Computed values

Formula & Space group & System & Theory & Result \\
\hline
inverse spinel zinc orthostannate & P4$_1$22 & Sn-site Pd & DD-RSH-CAM & nearest-neighbour Pd–O distance, charge state -1 1.99 Å; displacement of Pd from the lattice site in charge state -1 0.03 Å; nearest-neighbour Pd–O distance, charge state -2 2.18 Å; displacement of Pd from the lattice site in charge state -2 0.01 Å \\
α-quartz germanium dioxide & P3$_1$21 & Ge-site Pd & DD-RSH-CAM & nearest-neighbour Pd–O distance, charge state +4 1.88 Å; displacement of Pd from the lattice site in charge state +4 1.67 Å; nearest-neighbour Pd–O distance, charge state +3 1.84 Å; displacement of Pd from the lattice site in charge state +3 1.56 Å; nearest-neighbour Pd–O distance, charge state 0 1.86 Å; displacement of Pd from the lattice site in charge state 0 0.09 Å \\